Calculations on Pca2_1 Hf$_{0.5}$Zr$_{0.5}$O$_{2}$:Sn with 6.25% Sn on the cation sublattice and 3.12% uncompensated O vacancies on the O sublattice (0 GPa, Hf$_{15}$Zr$_{15}$Sn$_{2}$O$_{62}$ quasirandom supercell, single configuration, single domain, 1-axis on the long axis, 3-axis on the polarization vector as defined from cubic fluorite) with r2SCAN+rVV10 yield a clamped-ion piezoelectric constant e33 of 0.67 C/m², an internal-strain part of the piezoelectric constant e33 of -1.99 C/m² and a clamped-ion elastic constant C33 of 417 GPa.
With r2SCAN+rVV10, we obtain for boron-doped wurtzite AlN (16.7% of cation sites) with dopants filling consecutive basal planes in turn (Al$_{40}$B$_{8}$N$_{48}$ periodic cell, no epitaxial constraint, relaxed lattice, free of domain walls) a clamped-ion piezoelectric constant e33 of -0.47 C/m², an internal-strain part of the piezoelectric constant e33 of 2.06 C/m² and a clamped-ion elastic constant C33 of 516 GPa.
With r2SCAN+rVV10, we obtain for Gd-substituted wurtzite Ga$_{0.75}$Sc$_{0.25}$N (8.33% cation-site substitution) (zero external stress, random alloy modelled by one Ga$_{32}$Sc$_{12}$Gd$_{4}$N$_{48}$ SQS, no domain walls) a clamped-ion piezoelectric constant e33 of -0.85 C/m², an internal-strain part of the piezoelectric constant e33 of 2.72 C/m² and a clamped-ion elastic constant C33 of 354 GPa.
Calculations on ferroelectric Pca21-phase HfO$_{2}$ with uncompensated V_O (3.12% of O sites) ((111) film, ε$_{biaxial}$ = -2%, Hf$_{32}$O$_{62}$ per cell, monodomain, long axis ∥ x_1, P (vs. fluorite) along +x_3) with r2SCAN+rVV10 yield a clamped-ion piezoelectric constant e33 of 0.62 C/m², an internal-strain part of the piezoelectric constant e33 of -2.71 C/m² and a clamped-ion elastic constant C33 of 460 GPa.
Calculations on Be-substituted wurtzite ZnO (25% cation-site substitution) ((0001)-oriented film at +3% biaxial strain, single Zn$_{36}$Be$_{12}$O$_{48}$ special quasirandom structure, monodomain) with r2SCAN+rVV10 yield a clamped-ion piezoelectric constant e33 of -0.53 C/m², an internal-strain part of the piezoelectric constant e33 of 2.30 C/m² and a clamped-ion elastic constant C33 of 310 GPa.
With r2SCAN+rVV10, we obtain for wurtzite AlN co-doped with Sr (12.5% of cation sites) and Zr (12.5% of cation sites) (zero external stress, random alloy modelled by one Al$_{36}$Sr$_{6}$Zr$_{6}$N$_{48}$ SQS, no domain walls) a clamped-ion piezoelectric constant e33 of -0.54 C/m², an internal-strain part of the piezoelectric constant e33 of 1.92 C/m² and a clamped-ion elastic constant C33 of 388 GPa.
Calculations on wurtzite GaN co-doped with Mg (8.33% of cation sites) and Ti (8.33% of cation sites) (zero external stress, random alloy modelled by one Ga$_{40}$Mg$_{4}$Ti$_{4}$N$_{48}$ SQS, no domain walls) with r2SCAN+rVV10 yield a clamped-ion piezoelectric constant e33 of -0.88 C/m², an internal-strain part of the piezoelectric constant e33 of 1.87 C/m² and a clamped-ion elastic constant C33 of 430 GPa.
Calculations on B-substituted wurtzite GaN (16.7% cation-site substitution) ((0001)-oriented film at -3% biaxial strain, single Ga$_{40}$B$_{8}$N$_{48}$ special quasirandom structure, monodomain) with r2SCAN+rVV10 yield a clamped-ion piezoelectric constant e33 of -1.01 C/m², an internal-strain part of the piezoelectric constant e33 of 0.76 C/m² and a clamped-ion elastic constant C33 of 556 GPa.
Calculations on La-substituted wurtzite GaN (16.7% cation-site substitution) ((0001)-oriented film at +2% biaxial strain, single Ga$_{40}$La$_{8}$N$_{48}$ special quasirandom structure, monodomain) with r2SCAN+rVV10 yield a clamped-ion piezoelectric constant e33 of -0.88 C/m², an internal-strain part of the piezoelectric constant e33 of 2.04 C/m² and a clamped-ion elastic constant C33 of 353 GPa.
Calculations on In-substituted wurtzite GaN (16.7% cation-site substitution) ((0001)-oriented film at -2% biaxial strain, single Ga$_{40}$In$_{8}$N$_{48}$ special quasirandom structure, monodomain) with r2SCAN+rVV10 yield a clamped-ion piezoelectric constant e33 of -0.92 C/m², an internal-strain part of the piezoelectric constant e33 of 1.59 C/m² and a clamped-ion elastic constant C33 of 469 GPa.
Calculations on wurtzite AlN with La on 16.7% of the cation sites ((0001) film at +1% biaxial strain, one quasi-random Al40La8N48 cell, single domain) with r2SCAN+rVV10 yield a clamped-ion piezoelectric constant e33 of -0.60 C/m², an internal-strain part of the piezoelectric constant e33 of 1.93 C/m² and a clamped-ion elastic constant C33 of 388 GPa.
Calculations on Y-substituted wurtzite GaN (16.7% cation-site substitution) ((0001)-oriented film at -3% biaxial strain, single Ga$_{40}$Y$_{8}$N$_{48}$ special quasirandom structure, monodomain) with r2SCAN+rVV10 yield a clamped-ion piezoelectric constant e33 of -1.00 C/m², an internal-strain part of the piezoelectric constant e33 of 1.68 C/m² and a clamped-ion elastic constant C33 of 429 GPa.